DFT results

C2H8ClN5O [P-1, #2] was studied in r²SCAN+rVV10, where its electrons per atom (filled shells, C 2p) equals 2.2, its band centre from the valence band top (filled shells, C 2p) equals -6.36 eV, its electrons per atom (filled shells, H 1s) equals 0.5, its band centre from the valence band top (filled shells, H 1s) equals -7.48 eV, its electrons per atom (filled shells, O 2p) equals 5.0 and its band centre from the valence band top (filled shells, O 2p) equals -4.11 eV.
Within DFT-r2SCAN, SrRh2Zn2 [I4/mmm] is found to have an electrons per atom (filled shells, Rh 4d) of 8.9, a band centre from the Fermi level (filled shells, Rh 4d) of -1.67 eV, an electrons per atom (filled shells, Zn 3d) of 10 and a band centre from the Fermi level (filled shells, Zn 3d) of -6.86 eV.